Calculated properties

Task: estimate the DFT-PBEsol result for Co2Cu3AgAl4 (space group No. 38).
Answer: volume 13.4 Å³/atom

Task: estimate the MACE-MPA-0 (machine-learned potential) result for Ta7GeCo4 (space group No. 8) (middle dopant pair).
Answer: interaction energy of the pair (negative for attraction) -0.240 eV